Calculated properties

At the PBEsol level, the band of the O-H stretch of weakly hydrogen-bonded OH bonded to Si (one mode per cell) at the reacting site before the step O-Ru(C5H5)* + H2O → O-Ru(OH)* + CpH (earlier: RuCp2 binds at O-H and loses Cp as CpH) on α-cristobalite SiO2(101) with 4.9 single silanols per nm² (1.6 nm² cell) (remark: such values missed their lab check in r2SCAN+rVV10) shows a harmonic wavenumber of 3491 cm-1. According to r²SCAN+rVV10, the band of the antisymmetric C-H stretch of CH3 bonded to Si (6 modes per cell) at the reacting site after the step O-H* + SiMe3(NMe2) → O-SiMe3* + HNMe2 on OH-terminated Si(111) (one OH per surface Si atom) (supercell cross-section 1.2 nm²) (remark: an idealized termination; the product may have lower forms) has a harmonic wavenumber (intensity-weighted mean) of 3098 cm-1, an anharmonic wavenumber (Morse estimate) of 2970 cm-1 and a harmonic wavenumber with D in place of H of 2291 cm-1. According to PBEsol, the band of the O-H stretch of OH bonded to Hf (one mode per cell) at the reacting site before the step O-H* + SiMe3(NMe2) → O-SiMe3* + HNMe2 on amorphous HfO2 with 6.7 OH per nm² (1.2 nm² cell) (remark: such values missed their lab check in r2SCAN+rVV10; one small patch, and a learned potential made the glass) has a harmonic wavenumber of 3747 cm-1. At the r²SCAN+rVV10 level, the band of the antisymmetric N-H stretch of weakly hydrogen-bonded NH2 bonded to Si (the lower in wavenumber of 2 such; 2 modes per cell) at the reacting site after the step N-H* + HfI4 → N-HfI3* + HI on β-phase Si₃N₄ (0001) surface with areal densities of 6.0 NH₂/nm² and 6.0 NH/nm² (supercell cross-section 1.5 nm²) (remark: such values missed their lab check in r2SCAN+rVV10; the product may have lower forms) shows a harmonic wavenumber (intensity-weighted mean) of 3570 cm-1 and a harmonic wavenumber with D in place of H of 2627 cm-1.